Computed values

compound	symmetry	theory	result
B₄N₂PAs	R3m	AM05	N(E) within ~0.2 eV of E_F 0.028 states/eV per atom
InTe	Pnnm	LDA	Γ-point frequency of the computational cell's topmost phonon branch 182.6 1/cm